HSE06 on r²SCAN geometries run on a-Ga-Zn-O (cation ratio Ga:Zn = 2:1), Ga atom (bonded to 5 O; 2.60 Å from the defect) at interstitial H (charge +1; as a hydroxyl; nearest metals Ga at 2.3 Å, Ga at 2.4 Å, Ga at 2.6 Å, Zn at 2.6 Å and Zn at 3.0 Å) (remark: such values missed their lab check; a learned potential made the glass) finished: quadrupole coupling C_Q of ⁷¹Ga = -24.8 MHz
hybrid DFT (HSE06) run on BN (space group F-43m), S on N's site next to a vacancy of N, charge +1, spin 1/2, about Cs symmetry, nucleus: B with 3 N at 1.50 to 1.55 Å, with the most spin, mean of 2 alike (remark: a lower, rearranged state exists; in a test radical the isotropic part was over 25% off the all-electron value) finished: principal ¹¹B hyperfine value (smallest in size) = 80.3 MHz, principal ¹¹B hyperfine value (middle in size) = 82.1 MHz, principal ¹¹B hyperfine value (largest in size) = 132 MHz, core-polarization part of the isotropic ¹¹B hyperfine coupling = -21.3 MHz
ωB97M-V//ωB97X-D3(BJ) run on SiBr3CH3 + Al(CH3)3 → SiBr2(CH3)2 + Al(CH3)2Br (gas-phase ligand exchange) (remark: not checked against measurements) finished: activation enthalpy at 298 K (from separated reactants, singlet path) = 77.8 kJ/mol
DFT (r2SCAN) run on B4 OZn, Mo dopant on a Zn site (MoZn), total magnetic moment 1 μB for q = +3 and 2 μB for q = +2 (remark: such values missed their lab check) finished: relaxation energy (charge +3, from the geometry of charge +2) = 0.85 eV, Huang Rhys factor (charge +3, from the geometry of charge +2) = 25, effective phonon energy (charge +3, along the +3/+2 configuration coordinate) = 29 meV, effective phonon energy (charge +2, along the +3/+2 configuration coordinate) = 30 meV
HSE06 at r²SCAN's lattice run on 4H-CSi, defect pair of a Ga dopant on a Si site and a P dopant on a C site (GaSi–PC), 4H polytype, charge 0, Cs symmetry, local vibrational mode: the only one, in a phonon gap (remark: its lab check passed, but had no case like this) finished: harmonic wavenumber = 645 cm-1
HISS run on bixbyite In2O3, defect pair of H in an interstitial position and a native O interstitial (H_i–O_i), overall spin moment 1 μB when the defect charge is +2, 0 μB when it is +1, metastable arrangement when it is +2 (remark: the pair isn't bound at some charges; the host also self-traps holes; from an extrapolated curve; such barriers missed their lab check, and real ones can be far lower) finished: Marcus capture barrier (hole capture at charge +1) = 0.14 eV
HSE06 ΔSCF on r²SCAN geometries run on amorphous In-Ga-Zn oxide (In:Ga:Zn = 10:1:1), O atom (neighbours In at 2.04 Å (which has 5 O), In at 2.11 Å (5 O), In at 2.14 Å (5 O); 2.62 Å from the defect) at an O vacancy (charge +2; the missing O was bonded to 4 In; nearest metals In at 2.1 Å, In at 2.4 Å, In at 2.4 Å, In at 2.7 Å and In at 3.6 Å) (remark: not checked against measurements; a learned potential made the glass; without the cell's charged background, about 0.2 eV higher per unit of positive charge) finished: core-level O 1s binding-energy shift (relative to its element's mean in the defect-free film) = -0.22 eV
PBEsol on r²SCAN geometries run on AlMo3 (space group Pm-3n, #223), Ru dopant on a Mo site (RuMo) (remark: not checked against measurements) finished: solution energy (against bulk Ru and bulk Mo) = 0.19 eV
DFT (r2SCAN) run on Ge on Si's site near the interface of HfO2/SiO2 on Si(001), 2.5 Å into the amorphous SiO2 from interface 2, the first interface of SiO2 with HfO2, at a site bonded to 4 O (remark: one site in one model; shallow levels aren't counted) finished: stable charge across the gap of Si = 0.00 e
hybrid DFT (HSE06) run on near-interface V_O plus F for Al2O3 on In-terminated InP(001), 0.1 Å into the amorphous Al2O3 from interface 1, the upper cation-terminated (001) face of InP against Al2O3 (remark: one site in one model; includes a wider rearrangement of the stack; not checked against measurements) finished: passivation reaction energy (negative if exothermic) exchanging atoms with F2 molecules (Fermi level at mid-gap of InP) = -5.60 eV, passivation reaction energy (negative if exothermic) from HF, releasing 1/2 H2 (Fermi level at mid-gap of InP) = -2.69 eV
DFT (r2SCAN) run on amorphous 5:1:6 indium-gallium-zinc oxide, O atom (bonded to 4 Zn; 3.11 Å from the defect) at interstitial H (charge -1; as a hydroxyl; nearest metals Zn at 2.3 Å, Zn at 2.4 Å, Zn at 2.5 Å, In at 2.9 Å and Zn at 2.9 Å) (remark: such values missed their lab check; a learned potential made the glass; it may ionize in a larger cell; metals trap two of the electrons, and in HSE06 such forms are almost never as stable as charge +1; includes a lasting rearrangement of the glass) finished: quadrupole coupling C_Q of ¹⁷O = -1.47 MHz, field-gradient asymmetry η = 0.55
rev-vdW-DF2 run on H transfer to the surface, BH2OC(CF3)(CHC(CF3)(O))* → BHOC(CF3)(CHC(CF3)(O))* + H*, on Ir(111) (remark: this method missed its lab check; the path may not begin at the reactant's pose; no saddle was found on the path) finished: energy of the proposed path's top relative to the gas-phase reactant = -2.24 eV
r²SCAN molecular dynamics run on dimerized Si(100) (2×1) with a single Br chemisorbed on every dimer atom, recoil ejection of SiBr from the surface, T = 0 K, supercell area 1.18 nm², one trajectory following a 17.36 eV outward normal recoil of the whole SiBr species, with its Si atom 2.10 Å deeper than the topmost atom and 3 Si–Si bonds to the surface finished: greatest force pulling the SiBr back = 4.72 eV/Å, rise of the SiBr at the greatest force = 1.28 Å, angle of its flight from the normal (as the SiBr comes clear) = 4 degrees, kinetic energy of its lateral motion (as the SiBr comes clear) = 0.05 eV, kinetic energy of its rotation and vibration (as the SiBr comes clear) = 0.53 eV, kinetic energy of the slab (as the SiBr comes clear) = 0.62 eV
hybrid DFT (HSE06) run on monoclinic HfO2 (space group P21/c, #14), defect pair of a Sn dopant on a Hf site and Li in an interstitial position (Sn_Hf–Li_i), charge 0, spin 1/2, about C1 symmetry, nucleus: O with 3 Hf at 2.11 to 2.24 Å and 1 Sn at 2.20 Å, 2.2 Å from the atom with the most spin (remark: this charge is never the stable one) finished: principal ¹⁷O hyperfine value (smallest in size) = -60.4 MHz, principal ¹⁷O hyperfine value (middle in size) = -60.7 MHz, principal ¹⁷O hyperfine value (largest in size) = -84.1 MHz, core-polarization part of the isotropic ¹⁷O hyperfine coupling = 5.38 MHz
DFT (r2SCAN) run on Cu (space group Fm-3m, #225), substitutional-interstitial Co-O pair (Co on the Cu site), cell with 108 lattice sites, defect–defect distance 1.91 Å, 4 bridging host atoms, O 5-fold coordinated to Cu finished: shortest O-Cu distance = 1.97 Å
r²SCAN+rVV10 on r²SCAN geometries run on bare GaP(110) surface, recoil ejection of P from the surface, P recoil perpendicular to and away from the surface, site 2.13 Å below the outermost atom, 4 P–Ga surface bonds, cell area 1.25 nm², 0 K (remark: not checked against measurements) finished: frozen-atom removal energy (to take neutral P far away with every atom frozen) = 7.41 eV
r²SCAN+rVV10 run on α-AlF3(01-12) at its sixfold-coordinated site, top Al atom (originally bonded to 6 F) carrying 3 NMe2 (the surface has 3 F fewer), 1.92 nm² surface cell finished: Bader charge of the Al atom = 2.53 e, total Bader charge of the ligands = -2.34 e, outward displacement of the Al atom = 2.00 Å, length of the Al atom's shortest bond to the surface = 1.80 Å, number of the Al atom's remaining bonds to the surface = 1
PW6B95-D3(BJ)//ωB97X-D3(BJ) run on reactant complex of the gas-phase protolysis Ru(Me-amd)2(CO)2 + N2H4 → Ru(Me-amd)(NH2NH)(CO)2 + HMe-amd, singlet; HMe-amd: N,N'-dimethylacetamidine, Me-amd: N,N'-dimethylacetamidinate (remark: not checked against measurements) finished: enthalpy at 298 K relative to the separated reactants = -24.3 kJ/mol
RPBE ΔSCF on r²SCAN+rVV10 geometries run on clean NiSi(010) surface (indexed in Pnma with b as the shortest axis), surface Ni atom (bonded to 4 Si, and to Cl of the adsorbate; 0.2 Å above the adsorbate-free surface's top heavy atom) beside intact adsorbed SiMe2Cl2, adsorbed at an areal density of 0.89/nm² (remark: its lab check passed, but had no case like this; the thin slab distorts; the surface is metastable, as it has a lower form; its calibration, in a metal, may not carry over; at best metastable, as a reacted form is lower) finished: core-level Ni 2p3/2 binding energy (from the Fermi level, calibrated to one measured line) = 852.83 eV
TASK run on zinc on the silicon site near the interface of a-SiO2 on a-InGaZnO4, a-SiO2 side, 0.5 Å from interface 2, site with 4 O nearest neighbors (remark: one site in one model; shallow levels aren't counted; includes a wider rearrangement of the stack) finished: stable charge with the Fermi level at the VBM of amorphous InGaZnO4 = -1 e, stable charge with the Fermi level at the CBM of amorphous InGaZnO4 = -2 e
DFT (r2SCAN) run on a-In-Zn-O (cation ratio In:Zn = 2:1), O atom (bonded to 3 In at 2.06 to 2.13 Å), defect-free, melt-quenched sample 8 (remark: such values missed their lab check; a learned potential made the glass) finished: quadrupole coupling C_Q of ¹⁷O = 3.84 MHz, field-gradient asymmetry η = 0.33
B3LYP-D4/C-PCM run on first transition state in the aqueous cleavage of the Si-H bond of Si(SiH3)2(OH)-H (a cluster model of silicon) by F⁻ with NH4⁺, 3 further explicit waters, etchant at 1 mol/L, its parts already together, associative path; at this point: Si-F forms finished: Si-H distance (bond to the leaving group) = 1.529 Å, magnitude of the imaginary frequency = 38 cm-1, Si-F distance (forming bond) = 2.068 Å, angle between the forming bond and the bond to the leaving group = 176 degrees
r²SCAN+rVV10 run on a 5-atom Mn cluster on bare θ-TaN(0001), ending in Ta, unreacted with the surface (remark: this method missed its lab check; a larger cell may hold a lower, longer shape; the program warned about an electronic state; the slab's magnetism may be an artefact; the heaped form may be barely stable, or a saddle) finished: energy of the heaped or upright form less the flat-lying form = 1.14 eV
DFT (r2SCAN) run on IrO2 (space group P42/mnm, #136), cleavage along the (100) plane, rutile form, two oxygen-terminated surfaces, layer spacing at the cut 0.53 Å before cleavage (remark: not checked against measurements; r2SCAN probably overstates the clean faces' magnetism) finished: relaxed work of separation (both faces together, in the 1×1 cell) = 4.69 J/m², rigid work of separation (both faces together, unrelaxed) = 5.05 J/m², peak traction (in rigid separation) = 42.9 GPa, opening at the peak traction = 0.45 Å, rigid work of separation per broken bond = 2.23 eV